Computed values

tetragonal (P42/nmc) HfO2 co-doped with 6.25 at.% Sr and 12.5 at.% Nb (cation basis), stress-free, one quasi-random Hf26Nb4Sr2O64 cell by r2SCAN+rVV10 (remark: the tetragonal cell is distorted, and is tetragonal only on average) -> effective coordination of Nb atoms 5.3, average bond length of Nb 1.964 angstrom, effective coordination of Hf atoms 6.3, average bond length of Hf 2.120 angstrom, effective coordination of Sr atoms 7.8, average bond length of Sr 2.438 angstrom
antipolar orthorhombic (Pbca) ZrO2 with Ba on 6.25% of the cation sites and Nb on 12.5% of the cation sites, stress-free, one quasi-random Zr26Nb4Ba2O64 cell by r2SCAN+rVV10 -> effective coordination of Nb atoms 6.2, average bond length of Nb 2.035 angstrom, effective coordination of Zr atoms 6.7, average bond length of Zr 2.151 angstrom, effective coordination of Ba atoms 7.0, average bond length of Ba 2.520 angstrom